Computed values

compound & case & functional & remark & core-level Si 2p3/2 binding energy (from the vacuum level of the adsorbate-free surface, calibrated to one measured line) [eV] & core-level Si 2p3/2 binding-energy shift (relative to the substrate's own line) [eV] \\
\hline
clean β-Si$_{3}$N$_{4}$(0001) surface & surface Si atom (bonded to 3 N, and to N of the adsorbate; 0.2 Å below the adsorbate-free surface's top heavy atom; one of 2 alike) beside intact adsorbed Ta(NtBu)(NEt2)3, surface concentration Γ = 0.67 nm⁻² & PBEsol ΔSCF on r2SCAN+rVV10 geometries & its lab check passed, but had no case like this; the surface is metastable, as it has a lower form & 106.65 & -0.08 \\